We ran HSE06-D3(BJ)//r2SCAN+rVV10 with a ωB97M-V cluster correction on the reaction SiH2I2(g) → SiH2I* + I* (dissociative adsorption) at the two atoms of one dimer (bare Si and bare Si) on Si(001)-(2×1) with all other surface sites capped by Cl (2.36 nm² cell) (remark: r2SCAN+rVV10 missed its lab check on barriers) and found that its E<sub>a</sub> (relative to the adsorbed state) is 0.14 eV, its saddle-point energy relative to the separated reactants is -0.97 eV and its reverse barrier height E<sub>b</sub>,rev is 1.70 eV.